First-principles data

| formula | space group | system | method | result |
|---|---|---|---|---|
| Pd₂CoFe₃ | P4/mmm, tetragonal | - | rVV10 | total magnetic moment per atom 1.77 μB/atom |
| GaAl3N3P | Amm2 | at 10 GPa | HSE06 | V/N 12.0 Å³ per atom |